Calculated properties

When KNa5Au2O2 (space group #139) is calculated with DFT-PBEsol (remark: doubtful: the cell and its end members may not have kept one structure), the energy of mixing from K3AuO and Na3AuO in the Pm-3m structure is 14.11 meV/atom.

We ran PBE+U on RbK2AgCr2O8 (space group #164) (remark: doubtful: it includes the strain energy of another functional's geometry) and found that its energy of mixing from K3AgCr2O8 and Rb3AgCr2O8 in the P-3m1 structure is -5.078 meV/atom.

When a (11-20)-oriented GaAlNP surface (space group #156) (3.5 Å film) is calculated with MACE-MPA-0 (machine-learned potential), the surface energy is 0.5 J/m².

We ran DFT-PBEsol on SiSn (space group #156) and found that its density of states within about 0.4 eV of the Fermi level is 0.166 states/eV per atom.

We ran DFT-PBE on a (010)-oriented film of NbWMo (about 9 Å thick (on the ordered crystal's own axes)) and found that its work function is 4.5 eV.

When a neutral oxygen interstitial (O_i) in In4As3P (space group #215) (32-atom cell, from the pure elements) is calculated with DFT-PBEsol (remark: doubtful: it includes the strain energy of another functional's geometry), the defect formation energy is -1.8 eV.

We ran PET-OMAD-S (machine-learned potential) on Ta3Nb (space group #65) and found that its lowest optical phonon at the zone centre (negative if imaginary) is 48.90 cm⁻¹.

We ran DFT-PBEsol on a (100)-oriented Hf4N3 surface (space group #139) (9.0 Å film) and found that its mean distance to the nearest neighbour is 2.181 Å, its distance between the film's outermost nuclei is 6.910 Å and its shortest distance between two atoms is 2.128 Å.

When a (001)-oriented FeSi-type ruthenium monosilicide surface (4.7 Å film) is calculated with DFT-PBE (remark: doubtful: it includes the strain energy of another functional's geometry), the surface energy is 1.9 J/m².

When the (110) surface of BSb (space group F-43m) (3.7 Å film) is calculated with DFT-PBE, the electron affinity is 4.1 eV.

When Ti3W3Al2C4 (space group #164) is calculated with DFT-r2SCAN, the density of states within about 0.4 eV of the Fermi level is 0.322 states/eV per atom.

When the (11-20) surface of BiSb (space group R3m) (11.1 Å film) is calculated with PBEsol+D3, the ionization potential is 4.5 eV.

We ran rev-vdW-DF2 on the (100) surface plane of SrSi (strontium monosilicide) (space group #63) (9.4 Å film) and found that its density of states within about 0.2 eV of the Fermi level is 0.597 states/eV per atom.

We ran DFT-PBE on a neutral iridium-site vacancy (V_Ir) in Lu2IrAgBi2 (space group #160) (24-atom cell, from the pure elements) (remark: doubtful: it includes the strain energy of another functional's geometry) and found that its defect formation energy is 1.0 eV.

We ran r2SCAN+SOC on substitutional vanadium on the titanium site (site 1 of 3) in TaTi3Si3Ge (space group #25) (1 in 12) and found that its density of states within about 0.4 eV of the Fermi level is 0.530 states/eV per atom.

When the (100) surface of BaAl4 (space group I4/mmm) (9.0 Å film) is calculated with DFT-PBEsol, the work function is 3.5 eV.

We ran DFT (LDA) on substitutional niobium on the titanium site (Nb_Ti) in ZrTiO4 (zirconium titanate) (space group #12) (1 in 6) (remark: doubtful: the moment doesn't fit the electron count, so bands are partly filled on this k-mesh) and found that its net spin moment of the cell is 0.751 μB and its largest spin moment on one atom is 0.220 μB.

We ran HSE06@PBE on Mg3FCl5 (space group #156) and found that its computed widest gap near the Fermi level is 6.063 eV and its computed gap between filled and empty levels is 6.063 eV.

When a neutral oxygen-site vacancy (V_O) (site 2 of 2) in InGa3O6 (space group #146) (40-atom cell) is calculated with B3LYP, the computed widest gap near the Fermi level is 2.764 eV and the computed gap between filled and empty levels is 2.764 eV. Experiment gives (In0.25Ga0.75)2O3 (alloy) a band gap of 4.55 eV (film).

When the (100) surface of Zr5CN4 (space group C2/m) (9.3 Å film) is calculated with WC (remark: doubtful: it includes the strain energy of another functional's geometry), the surface energy is 3.0 J/m².

We ran DFT-PBEsol on the (11-20) surface of In3Ga2As3Sb2 (space group R3m) (6.5 Å film) and found that its ionization potential is 4.8 eV.

We ran DFT-PBEsol on substitutional fluorine on the oxygen site (F_O) (site 1 of 3) in ScLuAl2O6 (space group #164) (1 in 18) (remark: doubtful: it includes the strain energy of another functional's geometry) and found that its substitution energy is 1.7 eV.

We ran DFT-PBEsol on Nb4VS8 (space group #194) and found that its lattice constant a is 6.583 Å and its lattice constant c is 11.99 Å.

We ran DFT-PBEsol on a (11-20)-oriented hcp ruthenium surface (space group #194) (4.1 Å film) (remark: doubtful: it includes the strain energy of another functional's geometry) and found that its surface energy is 3.7 J/m².